PBEsol ΔSCF on r2SCAN+rVV10 geometries run on amorphous Al2O3 with 7.2 F per nm², F atom (bonded to B) of intact adsorbed BF3, coverage 0.90 per nm² (remark: its lab check passed, but had no case like this; one small patch, and a learned potential made the glass; the surface is metastable, as it has a lower form; a bond of the surface opens) finished: F 1s BE (vs. E_vac of the adsorbate-free surface, one-point calibration to experiment) = 692.65 eV